Calculated properties

Formula, Space group, Functional, Remark, Calculated energy band gap [eV]
KPrMo2O8, "C2/c, #15", HSEsol, 4f levels left out, 5.0
CrTi7S24, "Cm, #8", r²SCAN+rVV10, -, 0.6